Experimentally, Ti2GaN (P63/mmc) has a bulk modulus of 189 GPa (anvil cell compression). rev-vdW-DF2 gives Ti2GaN [P63/mmc] a bulk modulus K of 164 GPa.
Experiment gives Al2Mn3O12Si3 (Ia-3d) a bulk modulus of 174 GPa (spessartine, 298 K). r2SCANh predicts that spessartine (Al2Mn3O12Si3) has a bulk modulus K of 183 GPa.